Compound, Symmetry, Case, Functional, Result
Ta2MoCo, Fm-3m, "(110) surface, 6.6 Å film", PBEsol, surface energy γ 2.78 J/m2
WMo2Si6, -, "(001) film, about 10 Å thick ({100} on the underlying tetragonal axes)", PBE, electronic density of states near the Fermi level (within about 0.2 eV) 0.500 states/eV per atom